a free-standing (110) film of 8 cation layers cut from monoclinic (P21/c) HfO2, with 3 HF taken up on each face per 38 Å² cell / PBEsol on r²SCAN+rVV10 geometries (remark: not checked against measurements) / surface energy (mean of both faces, relative to the crystal and free HF at 0 K) -0.9 J/m2 / energy relative to the bulk monoclinic (P21/c) phase and free HF at 0 K -266.1 meV per cation / energy change from the bare film (per HF taken up, negative if favorable) -1.915 eV
slab model of the monoclinic ZrO2 (101) surface (P21/c, free-standing, 8 cation layers), bare / LDA on r²SCAN+rVV10 geometries (remark: not checked against measurements) / surface energy (mean of both faces) 1.9 J/m2 / energy relative to the bulk monoclinic (P21/c) phase 601.9 meV per cation / magnitude of the difference between its faces' vacuum levels 0.01 eV
slab model of the monoclinic Hf0.5Zr0.5O2 (-111) surface (P21/c, free-standing, 3 cation layers), Hf and Zr in alternate planes, bare / PBEsol on r²SCAN+rVV10 geometries (remark: not checked against measurements) / surface energy (mean of both faces) 1.1 J/m2 / energy relative to the bulk monoclinic (P21/c) phase 516.4 meV per cation / magnitude of the difference between its faces' vacuum levels 0.01 eV